Q: What does r2SCAN give for a substitutional germanium impurity at the gallium site paired with a substitutional manganese impurity at the gallium site in wurtzite gallium mononitride (total magnetic moment 4 μB for q = +1 and 5 μB for q = 0) (remark: this method missed its lab check)?
A: The transition level ε(0/+) measured from the VBM is 1.02 eV and the transition level ε(0/+) measured down from the CBM is 1.35 eV.

Task: estimate the harmonic transition-state theory on r2SCAN+rVV10//rev-vdW-DF2 result for the reaction Mo(CH2CHCH2)Cp(CO)2* → Mo(CH2CHCH2)Cp(CO)* + CO* on Mo(321) precovered with 10.8 O per nm² (1.67 nm² cell) (remark: the same calculation in rev-vdW-DF2 missed its lab check on clean surfaces' barriers; an adsorbed state may be short-lived; it may split as it lands; the barrier may be far too high, as the path may not begin at the reactant's lowest pose; the saddle has no imaginary mode on a rigid slab; may be too fast, as any rise to the separated fragments isn't counted).
Answer: base-10 logarithm of the forward reaction rate constant in s⁻¹ at 200 °C -0.6, base-10 logarithm of the forward reaction rate constant in s⁻¹ at 300 °C 1.2 and base-10 logarithm of the forward reaction rate constant in s⁻¹ at 400 °C 2.5